Calculated properties

With GGA-PBEsol, we obtain for BaV2O6(010) surface (C2/m, No. 12) (3.7-Å-thick slab) an average nearest-neighbor distance ⟨d_NN⟩ of 1.777 angstrom, a film thickness measured between the outermost atomic centers of 2.307 angstrom and a minimum distance between any two atoms of 1.650 angstrom.